{"formula": "bixbyite diindium trioxide", "case": "substitutional Mo impurity at the In site neighboring a substitutional Si impurity at the In site, charge +2, spin 1, on the In site with 6 O at a mean 2.19 Å and the In site with 6 O at a mean 2.19 Å, about C1 symmetry, nucleus: In with 6 O at 2.15 to 2.37 Å, 3.3 Å from the atom with the most spin", "xc": "HSE06", "quadrupole coupling eQVzz/h of ¹¹⁵In [MHz]": 206, "field-gradient asymmetry η": 0.72, "net spin on the atom (in its Voronoi cell) [electrons]": 0.012, "net s spin on the atom (in its PAW sphere) [electrons]": 0.011, "net p spin on the atom (in its PAW sphere) [electrons]": 0.003, "net d spin on the atom (in its PAW sphere) [electrons]": 0.001}